Calculated properties

HSE06 (relaxed in HSE06) gives N occupying the oxygen site in underdense a-InGaZnO4 (ρ = 5.53 g cm⁻³) (on the oxygen site formerly bound to zinc at 2.07 and 2.17 Å and to indium at 2.09 and 2.15 Å) (remark: a learned potential made the glass; not checked against measurements, and a related check on crystals missed; one site in one model) a (1+/0) CTL below the CBM of 1.30 eV, a (0/1−) CTL below the CBM of 0.52 eV, a (1+/1−) CTL above the VBM of 1.59 eV, a (1+/0) CTL above the VBM of 1.20 eV and a (0/1−) CTL above the VBM of 1.98 eV.

optB88-vdW//rev-vdW-DF2 predicts that atomic F adsorbate/Ru(0001) system (remark: the same calculation in rev-vdW-DF2 missed its lab check) has an adsorption energy (negative values indicate binding) of -4.25 eV and an E_f (vs. HF(g), H2(g)) of -0.46 eV.

r2SCAN on r2SCAN+rVV10 geometries gives a surface O atom (bonded to Si, and to Hf of the adsorbate; 0.3 Å below the adsorbate-free surface's top heavy atom) beside the adsorbed product of the step O-HfCl3* + H2O2 → O-HfCl2(OOH)* + HCl (earlier: HfCl4 binds at O-H and loses Cl as HCl) on α-cristobalite SiO2(101) with 4.9 single silanols per nm² (coverage 0.61 per nm²) (remark: the product may have lower forms) a ground-state Bader charge of O of -1.43 e and a QTAIM charge of O in the presence of the core hole, including the hole's charge of -0.82 e.

r2SCAN+rVV10 gives the reaction O-H* + Ru(EtCp)2 → O-Ru(EtCp)* + EtCpH (Ru(EtCp)2 = bis(ethylcyclopentadienyl)ruthenium) at a full inhibitor layer of acetic acid (bound by AcOH + OH* → C2H3O2* + H2O; 6.7 per nm²), less one molecule per cell, on amorphous HfO2 with 6.7 OH per 100 Å² of surface (A = 1.19 nm² per cell) (remark: a surface atom is drawn up, over an unknown barrier; an unconfirmed saddle; one patch of a glass that a learned potential made) a net Bader charge of the reacting O atom at the TS of -1.20 e, a net Bader charge of the reacting H atom at the TS of 0.38 e, a net Bader charge of the reacting Ru atom at the TS of 0.82 e and a net Bader charge of the reacting C atom at the TS of -0.17 e.